DFT results

rock-salt CaTe | PBEsol (remark: without LO-TO splitting) | top optical phonon 162 cm-1
cubic ReO3 in Pm-3m, at 10 GPa | PBE (remark: without LO-TO splitting) | top optical phonon 775 cm-1
α-B6O, biaxially strained by -1% in the (0001) plane | PBEsol (remark: without LO-TO splitting) | top optical phonon 1167 cm-1
CdCl2-type CdBr2, biaxially strained by -1.2% in the (0001) plane | rev-vdW-DF2 (remark: without LO-TO splitting) | top optical phonon 164 cm-1
CaRh2Ge2 in I4/mmm | PET-OMAD-S (machine-learned potential) (remark: without LO-TO splitting) | top optical phonon 263 cm-1
TaMo2 in No. 139 | PBE (remark: without LO-TO splitting) | top optical phonon 268 cm-1
HgZn2Se2Te in P3m1 | PBE (remark: without LO-TO splitting) | top optical phonon 212 cm-1
ordered Ga0.5Al0.5P in No. 156 | PET-MAD-S 1.6+D3(BJ) (machine-learned potential) (remark: without LO-TO splitting) | top optical phonon 443 cm-1